Co23B6 (space group Fm-3m), As substituting for Co (next to 3 B), 1 in 23 / r2SCAN meta-GGA / substitution energy E_sub: 1.76 eV
Ta-Nb-Co compound Ta5Nb2Co6 (space group R-3m, rhombohedral), (10-11) surface plane, 12.6 Å slab / HSE06 hybrid DFT / electron work function: 4.14 eV
TaNi4P2 (space group P42/mnm), neutral Ni vacancy, 28-atom cell, from the pure elements / HSE06 hybrid DFT (remark: doubtful: it includes the strain energy of another functional's geometry) / E_form: 0.91 eV
SrIr2SnSb (space group P4/nmm), (100) surface, 4.4 Å film / DFT (PBEsol) / surface formation energy: 0.92 J m⁻²
Ir-Cu-Zn compound IrCuZn6 (space group Pmm2, orthorhombic), mercury replacing zinc (HgZn) (site 1 of 4), 1 out of 24 / vdW-DF-cx / density of electronic states g(E) within roughly 0.4 eV on either side of the Fermi level: 0.293 states/eV per atom
zinc metal (space group R-3m, rhombohedral) / DFT (PBEsol) / density of electronic states g(E) within roughly 0.4 eV on either side of the Fermi level: 0.259 states/eV per atom
Hf-Mn-Rh compound Hf5MnRh4 (space group P4/mmm, tetragonal), (101) surface plane, 9.4 Å slab / DFT-LDA / electron work function: 3.53 eV
MgZn3Se3Te (space group P3m1, trigonal), neutral antisite tellurium on the selenium sublattice (TeSe) (next to 1 Mg and 3 Zn), 32-atom cell, μi = μi(pure element) / optB88-vdW (remark: doubtful: it includes the strain energy of another functional's geometry) / E_form: 0.56 eV